Calculated properties

1. unsupported 6-cation-layer (001) slab cleaved from ferroelectric o-ZrO2 (Pca21), polar axis c, 1×2 cell, with 2 × (OH⁻ added on the positive face and H⁺ added on the negative face), doped with 1 Ba for Zr and 1 O vacancy per 53 Å² cell, dopants in the middle layers: PBEsol on r2SCAN+rVV10 geometries (remark: not checked against measurements) E_sol per Ba (rocksalt BaO → monoclinic ZrO2) 0.205 eV per Ba